Simulation summary

Formula  Symmetry  Theory  Modulus of elasticity in shear [GPa]  Young's modulus [GPa]
tetragonal La5RhTe4  P-42m  r2SCAN+rVV10  24  64
trigonal Hf2TaN3  P-3m1  DFT (r2SCAN)  160  408
hexagonal CaCuSb  P63/mmc  DFT (r2SCAN)  39  96
monoclinic Ga(NH2)F2  Cc  DFT (r2SCAN)  23  59
hexagonal Ti2NbWC4  P63/mmc  DFT (r2SCAN)  207  506
monoclinic Ta4Ir5Al  P2/m  DFT (r2SCAN)  108  287
orthorhombic PdBi2  Pnnm  DFT (r2SCAN)  22  59
rhombohedral Cs4BaCl6  R-3c  DFT (r2SCAN)  6  17
rhombohedral Ti8Ta4PtAu11C8  R-3m  DFT (r2SCAN)  77  203
SbO(SO4)F  P21/c  r2SCAN+rVV10  43  106
HgCd3S4  P-43m  r2SCAN+rVV10  15  42
cubic KBaSnNbO6  F-43m  DFT (r2SCAN)  108  268
orthorhombic Ca3Cd8  Immm  DFT (r2SCAN)  23  57
orthorhombic AcCo2Si2  Pnma  DFT (r2SCAN)  54  137
rhombohedral La3Ge2  R-3  DFT (PBEsol)  22  57
rhombohedral LuZr12C8O8  R-3m  DFT (r2SCAN)  100  242
CsBeVO4  F-43m  DFT (r2SCAN)  47  122
monoclinic Ga(OH)2Cl  Cc  DFT (r2SCAN)  20  53
marcasite-type FeSe2  Pnnm  r2SCAN+rVV10  105  248
tetragonal Ni6InTe2  I4mm  DFT (r2SCAN)  52  137
rhombohedral YAg2SnTe4  R-3m  DFT (r2SCAN)  17  45
hexagonal Hf2Hg  P63/mmc  DFT (r2SCAN)  26.2  72.6
orthorhombic TaPt3  Pmmn  DFT (r2SCAN)  114  302
tetragonal SmCu2Si2  I4/mmm  DFT (r2SCAN)  80  198